[HSE06] LiBaP in P6_3/mmc: computed smallest valence-to-conduction band separation at the same k-point = 1.69 eV
[r²SCAN+rVV10] CuBe3S4 in I-42m: density ρ = 3.02 g/cm3, formation energy with respect to competing phases = 80 meV/atom, crystal binding energy relative to isolated atoms = 4.43 eV atom⁻¹, DOS at the Fermi level = 0.37 per eV per atom